crystal, system, functional, remark, "In segregation energy relative to the film centre, negative when favourable [eV per In]"
a free-standing (100) film of 6 cation layers cut from polar orthorhombic (Pca21) ZrO2, "polar axis c, 1×2 cell, bare, doped with 2 In for Zr and 1 O vacancy per 51 Å² cell, dopants in the outermost cation layer", one-shot HSE06 on r2SCAN+rVV10 orbitals and geometries, the same calculation in r2SCAN+rVV10 missed its lab check; the doped film is only metastable; the doped film is only metastable with the dopants in the middle; includes a rearrangement of a face with the dopants in the middle, -0.599
"free-standing TiO2 in the rutile structure (P42/mnm, (110) slab, thickness = 6 cation layers)", "2×1 cell with bare faces: 2 In substituted for Ti, 1 V_O, 38 Å² cell, dopant layer = 2nd cation layer from the surface", PBEsol on r2SCAN+rVV10 geometries, the same calculation in r2SCAN+rVV10 missed its lab check, -0.129